crystal  case  theory  Ni 3d share of the orbital emptied by vertical ionization [%]  Ni 4s share of the orbital emptied by vertical ionization [%]  Cl 3p share of the orbital emptied by vertical ionization [%]  root-mean-square radius of the orbital emptied by vertical ionization [Å]
gaseous NiCl(OH)  name: chloro(hydroxo)nickel  ωB97M-V//ωB97X-D3(BJ)  78  14  5  1.0